Simulation summary

According to r²SCAN, ordered Cd$_{0.75}$Zn$_{0.25}$O (Pm, No. 6) (+1.8% shear strain between [001] and [010]) has a mean distance to the closest neighbouring atom of 2.078 Å, a minimum first-shell coordination distance d$_{min}$ of O of 1.958 Å and a largest O–ligand distance in the first coordination shell of 2.230 Å.

At the r²SCAN level, InGa2PSb2 (I-4m2) (on the lattice of InGa2PAs2) shows a mean distance to the closest neighbouring atom of 2.442 Å and a mean Sb-site bond distance (CN = 4) of 2.571 Å.

According to r²SCAN, La3AlO (Pm-3m) (+2.25% shear strain between [110] and [001]) has a mean distance to the closest neighbouring atom of 2.723 Å, a minimum first-shell coordination distance d$_{min}$ of Al of 3.535 Å and a largest Al–ligand distance in the first coordination shell of 3.591 Å.

At the r²SCAN level, MgCd2Hg2Se5 (Imm2) (on the lattice of MgCd2Hg2S5) shows a mean distance to the closest neighbouring atom of 2.523 Å and a mean Se-site bond distance (CN = 4) of 2.535 Å.